Tb4CBi2 [No. 139] | r²SCAN | shear modulus 31 GPa | modulus of elasticity 81 GPa
Pb2Rb2Se3 [No. 15] | r²SCAN | shear modulus 8 GPa | modulus of elasticity 21 GPa